Computed values

BaSrAg₂Se₃ (Cm, no. 8) / SevenNet-0 (machine-learned potential) / bulk modulus K 36 GPa
Ga₅P₂As₃ (Imm2, no. 44) / PET-OMat-S+D3(BJ) (machine-learned potential) / bulk modulus K 73 GPa
CuAlSnS₄ (I4̄, no. 82) / PBEsol / bulk modulus K 42 GPa
GaAl₆Sb₇ (I4̄m2, no. 119) / PET-OMat-S (machine-learned potential) / bulk modulus K 49 GPa
WRuSi₂ (P6̄m2, no. 187) / PET-OMAD-S (machine-learned potential) / bulk modulus K 222 GPa
Ca2AuZn2 (Immm) / HSE06 / bulk modulus K 46 GPa
Sn₂GeSi₉ (P3m1, no. 156) / GFN1-xTB (tight binding) / bulk modulus K 76 GPa
MgZnZr₆O₂ (Fm3̄m, no. 225) / BEEF-vdW / bulk modulus K 121 GPa
SrCa₃O₄ (P4̄3m, no. 215) / MACE-MPA-0 (machine-learned potential) / bulk modulus K 68 GPa
IrNiSi₄ (R3̄m, no. 166) / PBEsol / bulk modulus K 176 GPa
TaNbSiGe (Pmm2, no. 25) / HSE03 / bulk modulus K 180 GPa
SrS2 (I4/mcm) / PBEsol / bulk modulus K 54 GPa
MgZn₂C₃N₆ (C2/m, no. 12) / PET-MAD-S 1.6 (machine-learned potential) / bulk modulus K 112 GPa
RbRhSe₂ (R3̄m, no. 166) / PBEsol / bulk modulus K 59 GPa
GaBP₂ (P4̄m2, no. 115) / PET-OMat-S (machine-learned potential) / bulk modulus K 110 GPa
MgCd2ZnO4 (R3m) / MACE-MPA-0 (machine-learned potential) / bulk modulus K 100 GPa
LaYTa₂O₈ (C2, no. 5) / PBEsol / bulk modulus K 152 GPa
B2 PdCu (Pm3̄m, no. 221) / PBEsol / bulk modulus K 185 GPa
YNiB₂ (Amm2, no. 38) / PBEsol / bulk modulus K 138 GPa
Cs2CaCdP2 (P-4m2) / N12 / bulk modulus K 19 GPa
NbV₂Si₆ (C222, no. 21) / PET-OMat-S (machine-learned potential) / bulk modulus K 172 GPa
Ga5P3Sb2 (Imm2) / PBEsol / bulk modulus K 68 GPa
Ta₃VPt₄Al₄ (P4̄3m, no. 215) / BEEF-vdW / bulk modulus K 164 GPa
TiVAs (P4/nmm, no. 129) / PBEsol / bulk modulus K 132 GPa
ZrPtNi4 (F-43m) / HSE03 / bulk modulus K 214 GPa
Sc₆Bi₂PS₃ (C2/m, no. 12) / PBEsol / bulk modulus K 85 GPa
Ta3VC4 (Pm-3m) / HSE06 / bulk modulus K 346 GPa
HfMo2PtS8 (C2/m) / r2SCAN / bulk modulus K 51 GPa
NaSnAlF₆ (P1, no. 1) / PBEsol / bulk modulus K 21 GPa
Re₉C₂N (P6̄2m, no. 189) / PET-OMAD-S (machine-learned potential) / bulk modulus K 386 GPa
Pt₅PdGe₂Si (Amm2, no. 38) / PBEsol / bulk modulus K 218 GPa
Pb₃Se₄ (Pbam, no. 55) / LDA / bulk modulus K 29 GPa